First-principles data

compound & space group & system & theory & result & experimental value \\
\hline
InAlGe2O7 & C2/m & - & DFT (r2SCAN) & strong-absorption onset (α = 10 μm⁻¹) 4.801 eV; reflectivity R(λ = 589 nm) 9.265 %; 589 nm refractive index 1.875; optical extinction coefficient at a wavelength of 589 nm 0.000; 193 nm refractive index 2.085; optical extinction coefficient at a wavelength of 193 nm 0.421 & - \\
AlBaInPo$_4$ & P422 & - & DFT (r2SCAN) & strong-absorption onset (α = 10 μm⁻¹) 1.838 eV; reflectivity R(λ = 589 nm) 35.26 %; 589 nm refractive index 3.480; optical extinction coefficient at a wavelength of 589 nm 1.196; 193 nm refractive index 1.267; optical extinction coefficient at a wavelength of 193 nm 2.032 & - \\
AgS$_3$SnTl & Cmcm & (001)-plane biaxial strain: +1.6% & DFT (LDA) & strong-absorption onset (α = 10 μm⁻¹) 1.485 eV; reflectivity R(λ = 589 nm) 44.58 %; 589 nm refractive index 4.620; 193 nm refractive index 1.414; optical extinction coefficient at a wavelength of 193 nm 1.783 & - \\
2H-Se$_2$W & P6$_3$/mmc & [1$\bar{1}$00]–[11$\bar{2}$0] shear strain: +2.25% & rev-vdW-DF2 & strong-absorption onset (α = 10 μm⁻¹) 1.814 eV; reflectivity R(λ = 589 nm) 44.27 %; 589 nm refractive index 4.787; optical extinction coefficient at a wavelength of 589 nm 0.931; 193 nm refractive index 1.643; optical extinction coefficient at a wavelength of 193 nm 2.364 & unstrained Se2W (P63/mmc): refractive index = 4.5 (at 589 nm, only one index listed) \\
BaF$_6$Zr & Fm$\bar{3}$m & - & hybrid DFT (HSE06) & strong-absorption onset (α = 10 μm⁻¹) 9.704 eV; reflectivity R(λ = 589 nm) 2.089 %; 589 nm refractive index 1.338; optical extinction coefficient at a wavelength of 589 nm 0.000; 193 nm refractive index 1.411; optical extinction coefficient at a wavelength of 193 nm 0.000 & - \\
Pb$_3$Se$_4$Zn & P$\bar{4}$3m & - & hybrid DFT (HSE06) & strong-absorption onset (α = 10 μm⁻¹) 2.220 eV; reflectivity R(λ = 589 nm) 29.86 %; 589 nm refractive index 3.403; optical extinction coefficient at a wavelength of 589 nm 0.146; 193 nm refractive index 1.419; optical extinction coefficient at a wavelength of 193 nm 1.961 & - \\
Se$_3$Y$_2$ & P$\bar{3}$m1 & [1$\bar{1}$00]–[0001] shear strain: +0.75% & GW (G0W0 from PBEsol) & strong-absorption onset (α = 10 μm⁻¹) 2.885 eV; reflectivity R(λ = 589 nm) 26.76 %; 589 nm refractive index 3.143; optical extinction coefficient at a wavelength of 589 nm 0.000; 193 nm refractive index 2.187; optical extinction coefficient at a wavelength of 193 nm 2.191 & - \\
cubic GeTe & Fm$\bar{3}$m & - & DFT (r2SCAN) & strong-absorption onset (α = 10 μm⁻¹) 0.521 eV; reflectivity R(λ = 589 nm) 77.84 %; 589 nm refractive index 3.108; optical extinction coefficient at a wavelength of 589 nm 6.263; 193 nm refractive index 1.870; optical extinction coefficient at a wavelength of 193 nm 1.430 & GeTe (R3m): refractive index = 6 (polycrystal, 298 K, zero-frequency limit, electronic part only) \\
O$_8$Ta$_2$TiY & P2 & - & DFT (r2SCAN) & strong-absorption onset (α = 10 μm⁻¹) 4.445 eV; reflectivity R(λ = 589 nm) 14.66 %; 589 nm refractive index 2.225; optical extinction coefficient at a wavelength of 589 nm 0.165; 193 nm refractive index 2.369; optical extinction coefficient at a wavelength of 193 nm 1.308 & - \\
FeH$_6$Mg$_2$ & Fm$\bar{3}$m & - & DFT (PBEsol) & strong-absorption onset (α = 10 μm⁻¹) 3.073 eV; reflectivity R(λ = 589 nm) 19.97 %; 589 nm refractive index 2.616; optical extinction coefficient at a wavelength of 589 nm 0.003; 193 nm refractive index 2.637; optical extinction coefficient at a wavelength of 193 nm 1.562 & - \\
P$_4$Sn$_3$ & P$\bar{4}$3m & biaxially strained by +1.6% in the (111) plane, cell otherwise fixed & DFT (r2SCAN) & strong-absorption onset (α = 10 μm⁻¹) 1.716 eV; reflectivity R(λ = 589 nm) 39.78 %; 589 nm refractive index 4.104; optical extinction coefficient at a wavelength of 589 nm 1.100; 193 nm refractive index 1.140; optical extinction coefficient at a wavelength of 193 nm 2.517 & - \\
ordered Cs$_{0.25}$Li$_{0.75}$TaSe$_3$ & Im$\bar{3}$ & - & DFT (r2SCAN) & strong-absorption onset (α = 10 μm⁻¹) 0.177 eV; reflectivity R(λ = 589 nm) 51.27 %; 589 nm refractive index 3.313; optical extinction coefficient at a wavelength of 589 nm 2.932; 193 nm refractive index 2.156; optical extinction coefficient at a wavelength of 193 nm 1.096 & - \\
ordered Sr$_{0.5}$Ca$_{0.5}$ZnCl$_4$ & I$\bar{4}$ & - & DFT (r2SCAN) & strong-absorption onset (α = 10 μm⁻¹) 5.698 eV; reflectivity R(λ = 589 nm) 8.724 %; 589 nm refractive index 1.838; optical extinction coefficient at a wavelength of 589 nm 0.000; 193 nm refractive index 2.345; optical extinction coefficient at a wavelength of 193 nm 0.472 & - \\
Au$_2$GeO$_4$Sr & I222 & - & hybrid DFT (HSE06) & strong-absorption onset (α = 10 μm⁻¹) 3.055 eV; reflectivity R(λ = 589 nm) 20.20 %; 589 nm refractive index 2.632; optical extinction coefficient at a wavelength of 589 nm 0.042; 193 nm refractive index 2.052; optical extinction coefficient at a wavelength of 193 nm 0.846 & - \\
BiCu$_2$ScSe$_4$ & I$\bar{4}$2m & - & PBE0 & strong-absorption onset (α = 10 μm⁻¹) 2.515 eV; reflectivity R(λ = 589 nm) 29.01 %; 589 nm refractive index 3.334; optical extinction coefficient at a wavelength of 589 nm 0.000; 193 nm refractive index 2.130; optical extinction coefficient at a wavelength of 193 nm 2.044 & - \\
double perovskite Ca$_3$O$_6$W & - & - & DFT (r2SCAN) & strong-absorption onset (α = 10 μm⁻¹) 4.061 eV; reflectivity R(λ = 589 nm) 13.94 %; 589 nm refractive index 2.191; optical extinction coefficient at a wavelength of 589 nm 0.000; 193 nm refractive index 1.591; optical extinction coefficient at a wavelength of 193 nm 0.566 & - \\
O$_2$Si & P6$_3$22 & -2.4% strain along the [11$\bar{2}$0] axis, no transverse cell relaxation & TASK & strong-absorption onset (α = 10 μm⁻¹) 10.84 eV; reflectivity R(λ = 589 nm) 2.471 %; 589 nm refractive index 1.373; optical extinction coefficient at a wavelength of 589 nm 0.000; 193 nm refractive index 1.429; optical extinction coefficient at a wavelength of 193 nm 0.000 & unstrained O2Si (amorphous, fused silica glass): refractive index = 1.458 (at 589 nm) \\
Ga5H9 & I4mm & at 2 GPa & DFT (LDA) & strong-absorption onset (α = 10 μm⁻¹) 1.722 eV; reflectivity R(λ = 589 nm) 35.28 %; 589 nm refractive index 3.522; optical extinction coefficient at a wavelength of 589 nm 1.148; 193 nm refractive index 1.532; optical extinction coefficient at a wavelength of 193 nm 1.856 & - \\
GePt$_3$Si$_2$Ti$_3$ & Imm2 & - & TPSS & strong-absorption onset (α = 10 μm⁻¹) 1.852 eV; reflectivity R(λ = 589 nm) 63.70 %; 589 nm refractive index 7.345; optical extinction coefficient at a wavelength of 589 nm 3.361; 193 nm refractive index 1.555; optical extinction coefficient at a wavelength of 193 nm 2.642 & - \\
Ag2HfBr5I & I4mm & - & rev-vdW-DF2 & strong-absorption onset (α = 10 μm⁻¹) 2.535 eV; reflectivity R(λ = 589 nm) 19.58 %; 589 nm refractive index 2.577; optical extinction coefficient at a wavelength of 589 nm 0.151; 193 nm refractive index 1.835; optical extinction coefficient at a wavelength of 193 nm 1.074 & - \\
PbHfS3 & R-3 & - & hybrid DFT (HSE06) & strong-absorption onset (α = 10 μm⁻¹) 2.793 eV; reflectivity R(λ = 589 nm) 26.43 %; 589 nm refractive index 3.116; optical extinction coefficient at a wavelength of 589 nm 0.000; 193 nm refractive index 1.859; optical extinction coefficient at a wavelength of 193 nm 1.548 & - \\
InAl4As4Sb & I-4m2 & - & LAK & strong-absorption onset (α = 10 μm⁻¹) 2.646 eV; reflectivity R(λ = 589 nm) 29.89 %; 589 nm refractive index 3.408; optical extinction coefficient at a wavelength of 589 nm 0.111; 193 nm refractive index 1.257; optical extinction coefficient at a wavelength of 193 nm 2.661 & - \\
PtS$_3$Se$_3$Zr$_2$ & R3 & fixed HfZr$_2$S$_3$Se$_3$ cell & rev-vdW-DF2 & strong-absorption onset (α = 10 μm⁻¹) 1.207 eV; reflectivity R(λ = 589 nm) 44.54 %; 589 nm refractive index 3.709; optical extinction coefficient at a wavelength of 589 nm 2.139; 193 nm refractive index 1.636; optical extinction coefficient at a wavelength of 193 nm 1.853 & - \\
chalcopyrite CdGeP$_2$ & I$\bar{4}$2d & - & hybrid DFT (HSE06) & strong-absorption onset (α = 10 μm⁻¹) 2.642 eV; reflectivity R(λ = 589 nm) 31.05 %; 589 nm refractive index 3.513; optical extinction coefficient at a wavelength of 589 nm 0.115; 193 nm refractive index 2.020; optical extinction coefficient at a wavelength of 193 nm 2.541 & refractive index = 3.15 (chalcopyrite, at 10600 nm) \\